First-principles data

gallium nitride (GaN), scandium–beryllium complex (Sc(Ga)–Be(i)), most stable geometry for each charge state; DD-r2SCAN (remark: not checked against measurements); P_min (q = +2, E_F at VBM), lowest principal value of the elastic dipole tensor P_ij (P > 0 for expansion) 13.0 eV; intermediate principal double-force moment of the defect (elastic dipole, positive = expansive), charge +2, Fermi level at the top of the valence band 16.0 eV; P_1 in the +2 charge state for E_F = E_v (elastic dipole principal values ordered P_1 ≥ P_2 ≥ P_3, positive for dilatation of the crystal) 19.3 eV
Si, zinc–hydrogen complex (Zn(Si)–H(i)), most stable geometry for each charge state; HSE; P_min (q = -1, E_F at VBM), lowest principal value of the elastic dipole tensor P_ij (P > 0 for expansion) 4.6 eV; intermediate principal double-force moment of the defect (elastic dipole, positive = expansive), charge -1, Fermi level at the top of the valence band 6.4 eV; P_1 in the -1 charge state for E_F = E_v (elastic dipole principal values ordered P_1 ≥ P_2 ≥ P_3, positive for dilatation of the crystal) 7.1 eV